interstitial H near the interface of amorphous Al2O3 on SnO(001), in SnO, 5.3 Å from interface 2, +1 charge state attached to 1 O, -1 charge state attached to 2 Sn
functional: TASK
remark: one site in one model; shallow levels aren't counted
stable charge with the Fermi level at the VBM of SnO: 1 e
stable charge with the Fermi level at the CBM of SnO: -1 e